DFT results

Crystal; System; Method; Remark; Zero-point correction to the solution energy at the most stable site (from triplet O2 gas) [eV]; Zero-point correction to the activation energy of diffusion [eV]
additional O atom in a-W4N; mean over cells; r2SCAN; "not checked against measurements; the glass itself settled at a site, which makes this unsure; a most stable site has a host atom moved to another place, and a lower one may have been missed; a learned potential made the glass"; 0.04; -0.02